Crystal, Space group, Method, Calculated band gap [eV]
VZr2HfN4, "Pmmm, no. 47", HSE06 hybrid DFT, 0.00